- In1 Mg3 Sn2 in C2/c: DFT-r2SCAN small-sphere absorption in water over the 400–700 nm range 7.6 μm²/μm³, small-sphere absorption in water over the 700–1350 nm range 2.4 μm²/μm³
- Bi3 Mn1 O7 in Pm: r²SCAN+U shear modulus 49.7 GPa, modulus of elasticity 126 GPa, Poisson's ratio 0.27, D_calc 8.65 g cm⁻³, incompressibility K 89.8 GPa, Ranganathan–Ostoja-Starzewski anisotropy index 0.49